DFT results

| formula | system | theory | remark | total Bader charge summed over the adsorbate atoms, net of nuclear charge [e] | Φ(with adsorbate) − Φ(without adsorbate) [eV] |
|---|---|---|---|---|---|
| O₃/NH-terminated TiN(111), NH filling the next N layer | associative (non-dissociative) adsorption at 1.08 nm⁻² | r2SCAN+rVV10 | an idealized termination; at best metastable, as a reacted form is lower in r2SCAN+rVV10; a bond of the surface opens | -1.23 | 1.68 |
| benzene adsorbed on Ru(0001), with a full layer of H in fcc hollows | coverage 0.99 per nm², intact | r2SCAN+rVV10 | - | 0.03 | -0.22 |